LuRhSn (P31m, No. 157), point defect Ag_{Rh} (next to 6 Lu and 3 Sn), substituted fraction x = 1/9 by hybrid DFT (HSE06) => density of states N(E) averaged over approximately EF ± 0.4 eV 0.339 states/eV per atom
Pt7Ge (Fm-3m), neutral Pt-on-Ge antisite, 32-atom cell by MS1 => density of states N(E) averaged over approximately EF ± 0.4 eV 1.148 states/eV per atom
CaPtGe (P31m, No. 157), neutral point defect Ca_{Pt} (next to 6 Ca and 3 Ge), simulation box of 27 atoms by hybrid DFT (HSE06) => density of states N(E) averaged over approximately EF ± 0.4 eV 0.348 states/eV per atom
ordered WGe₀.₂₅Si₁.₇₅ (P4mm, No. 99), point defect Ga_{Si} (site 4 of 5), substituted fraction x = 1/28 by DFT (r2SCAN) => density of states N(E) averaged over approximately EF ± 0.4 eV 0.159 states/eV per atom
La₆PtSe₃S₂ (P1̄, No. 2), neutral point defect Pt_{La} (next to 2 Pt, 1 S and 3 Se), pure-element reservoirs, 36-atom supercell by BEEF-vdW (remark: doubtful: it includes the strain energy of another functional's geometry) => defect formation energy 2.02 eV
ScRh6Ga5 (Cmmm), (010) surface, 12.8 Å film by PET-OMat-S (machine-learned potential) => surface formation energy 1.22 J/m2
BaZn2Al (R3m), neutral Ba vacancy, 32-atom cell by DFT-PBEsol => density of states N(E) averaged over approximately EF ± 0.4 eV 0.582 states/eV per atom
Ga₅N₂P₂As (Imm2, No. 44), (100) surface, 3.6 Å thick film by PET-MAD-S 1.6+D3(BJ) (machine-learned potential) => surface formation energy 0.77 J/m2
ordered Cd₀.₂₅Hg₀.₂₅Zn₀.₅Te (Amm2, No. 38) by DD-RSH-CAM => calculated largest spacing between adjacent energy levels near the Fermi level 1.375 eV, calculated ε(lowest unoccupied) − ε(highest occupied) 1.375 eV
MnCo₅Ga₂ (I4/mmm, No. 139), (100) surface, 6.0 Å thick film by PET-OMat-S (machine-learned potential) => surface formation energy 1.71 J/m2
HfC (P63/mmc) by DFT (r2SCAN) => unit-cell parameter a 3.256 angstrom, length of lattice vector c 5.725 angstrom, D_calc 12.03 g cm⁻³, mean nearest-neighbour (NN) spacing 2.363 angstrom, average distance from Hf to its 6 nearest neighbors 2.363 angstrom [measured: HfC (NaCl type, Fm-3m): density 12.67 g/cm³ (X-ray density)]
Nb₄SnC₂S (P6̄m2, No. 187), neutral point defect Vac_{Sn}, pure-element reservoirs, 32-atom supercell by optB88-vdW (remark: doubtful: it includes the strain energy of another functional's geometry) => defect formation energy 1.17 eV